Simulation summary

GaInAs₂ (Pmc2₁) / PET-OMat-S (machine-learned potential) / heat of formation -0.3 eV per atom
Ni₅InTe (P4/mmm), neutral Ni antisite on the Te site, 28-atom cell, chemical potentials of the pure elements / TM (remark: doubtful: it includes the strain energy of another functional's geometry) / defect formation energy 2.4 eV
Mg₅CuZn₄ (P4/mmm), neutral Zn antisite on the Mg site (site 3 of 3), 40-atom cell, chemical potentials of the pure elements / HSE06 (remark: doubtful: it includes the strain energy of another functional's geometry) / defect formation energy 0.0 eV
Ca2S (R-3m) / r2SCAN / a-axis lattice constant 3.989 Å / c-axis lattice parameter 39.32 Å
In4Ga2As3Sb3 (Pm), neutral Ga-on-As antisite (site 2 of 3), 24-atom cell, from the pure elements / r2SCAN (remark: doubtful: it includes the strain energy of another functional's geometry) / defect formation energy 1.4 eV
Zr₆FeGa₂ (P6̄2m) / LDA (remark: doubtful: the average over energy may be far from the value at the Fermi level itself, and can even change the other way) / density of states within about 0.4 eV of the Fermi energy 1.111 states/eV per atom
Ta₃VPt₄ (Fmm2) / HSE06 / magnetic moment per atom 0.1 μB per atom
TiFe2Co5 (I4/mmm) / PBEsol / c13 208.4 GPa / c33 249.4 GPa / c44 134.9 GPa / largest atomic spin magnetic moment 2.669 Bohr magnetons / ν_VRH 0.348 / polycrystalline longitudinal sound velocity 6.153 km s⁻¹
KNaTiF6 (P312), neutral Ti interstitial, 27-atom cell / PBEsol / net μ_spin per cell 4 Bohr magnetons / largest atomic spin magnetic moment 1.056 Bohr magnetons
SrLaFeSnO6 (Pc) / AM05 (remark: not the ground state) / largest atomic spin magnetic moment 3.908 Bohr magnetons
Fe₅Co₆Si (Immm) / PBEsol+SOC / density of states within about 0.4 eV of the Fermi energy 0.880 states/eV per atom / largest atomic spin magnetic moment 2.710 Bohr magnetons / largest absolute orbital contribution to an atom's magnetic moment 0.058 Bohr magnetons
Ba3CaNi (R-3m), Cu substituting for Ni, 1 in 7 / TM / density of states within about 0.4 eV of the Fermi energy 0.952 states/eV per atom